r2SCAN+rVV10 gives Ge3N4 (10-10) (P31c) with a TaAs (101) (I41md) overlayer a shortest interfacial contact distance of 1.94 angstrom and an interface dipole barrier of 0.195 eV.
r2SCAN+rVV10 with HSE06 band edges predicts that an AlN (10-10) (P63mc)/Ba2HfS4 (001) (I4/mmm) stack has a VBM of AlN relative to Ba2HfS4 of -0.00393 eV and a CBM of AlN relative to Ba2HfS4 of 4.02 eV.
r2SCAN+rVV10 predicts that Pm-3n Nb3Te(100) on I-42d ZnGeP2(100) (remark: this method failed a lab check: work of separation) has a W_sep of 3.00 J m-2.
r2SCAN+rVV10 predicts that ZnS (110) (F-43m) with a Si (110) (Fd-3m) overlayer has a W_sep of 2.12 J m-2, a shortest interfacial contact distance of 2.24 angstrom and an interface dipole barrier of 0.331 eV.
r2SCAN+rVV10 gives Cu (111) (Fm-3m) with a Sc3InN (100) (Pm-3m) overlayer, lattice match 3 a W_sep of 2.73 J m-2, a shortest interfacial contact distance of 2.31 angstrom and a contact potential V_c of -1.61 eV.
r2SCAN+rVV10 predicts that AlSb (110) (F-43m) with a Sr2B2O5 (001) (P21/c) overlayer has a W_sep of 0.716 J m-2, a shortest interfacial contact distance of 1.81 angstrom and an interface dipole barrier of -2.04 eV.
r2SCAN+rVV10 with HSE06 band edges predicts that a MoTe2 (0001) (P63/mmc)/OsAs2 (010) (Pnnm) stack has a VBM of MoTe2 relative to OsAs2 of 0.256 eV and a CBM of MoTe2 relative to OsAs2 of 0.210 eV.
r2SCAN+rVV10 with HSE06 band edges gives R-3m MgAl2Se4(0001) on F-43m GaAs(111)A, fit 2 a VBM of MgAl2Se4 relative to GaAs of -1.51 eV and a CBM of MgAl2Se4 relative to GaAs of -0.855 eV.
r2SCAN+rVV10 gives YSi2 (001) (I41/amd) with a Nb3B2 (100) (P4/mbm) overlayer a W_sep of 4.00 J m-2, a shortest interfacial contact distance of 2.01 angstrom and a contact potential V_c of -1.04 eV.
r2SCAN+rVV10 predicts that CuInSe2 (101) (I-42d) with a BaMg2As2 (10-11) (P-3m1) overlayer has a W_sep of 0.614 J m-2, a shortest interfacial contact distance of 2.34 angstrom and an interface dipole barrier of -1.03 eV.
r2SCAN+rVV10 predicts that P63mc MgTe(11-20) on P-3m1 CaZn2P2(10-11) has a W_sep of 0.380 J m-2, a shortest interfacial contact distance of 2.63 angstrom and an interface dipole barrier of 1.10 eV.
r2SCAN+rVV10 with HSE06 band edges predicts that P4/mmm FeNi(100) on I-42d CdSnAs2(110) (remark: this method failed a lab check: a barrier's change between two metals on one substrate) has a barrier height Φ_Bn of -0.336 eV and a barrier height Φ_Bp of 0.528 eV.
Experimentally, Fe (Fm-3m) has a density of 7.65 g/cm³ (γ, fcc, high-temperature phase) and a cohesive energy of 95.2 kcal/mol (γ, standard sublimation enthalpy). r²SCAN gives fcc iron [No. 225] a ρ of 7.64 g/cm3, an E_hull (compound itself excluded from the hull) of 102 meV per atom, an atomization energy per atom of 4.56 eV per atom and a density of states at the Fermi energy of 0.76 per eV per atom.
r2SCAN+rVV10 with HSE06 band edges gives NbN (10-12) (P-6m2)/BaZrO3 (100) (Pm-3m), lattice match 2 (remark: this method failed a lab check: a barrier's change between two metals on one substrate) a barrier height Φ_Bn of 1.32 eV and a barrier height Φ_Bp of 3.36 eV.
r2SCAN+rVV10 gives Sr2GeSe4 (010) (Ama2) with a Sr3SnO (110) (Pm-3m) overlayer (remark: this method failed a lab check: work of separation) a W_sep of 1.21 J m-2.
r2SCAN+rVV10 with HSE06 band edges predicts that a BeTe (110) (F-43m)/CdGeAs2 (100) (I-42d) stack has a VBM of BeTe relative to CdGeAs2 of -0.557 eV and a CBM of BeTe relative to CdGeAs2 of 1.37 eV.